Calculations on SrPbMgH6 (space group P3m1) (+3.6% shear strain between [0001] and [1-100]) with r2SCAN meta-GGA yield a median photon energy hν for optical transitions of 4.794 eV, a strain energy of 1.099 meV atom⁻¹ and a shear stress component of 0.805 GPa. With r²SCAN+rVV10, we obtain for tetragonal Zn2Cd2MgO5 (space group I-4m2, no. 119) a median photon energy hν for optical transitions of 6.161 eV. Calculations on monoclinic Rb2GeBr3Cl2I (space group Cm, no. 8) (Cm-ordered, unlike-pair fraction 50%) with PBE0 yield a median photon energy hν for optical transitions of 8.987 eV. Calculations on RuCu2O2F4 (space group C2/m) (on the lattice of RuAg2O2F4) with r2SCAN meta-GGA yield a median photon energy hν for optical transitions of 1.186 eV.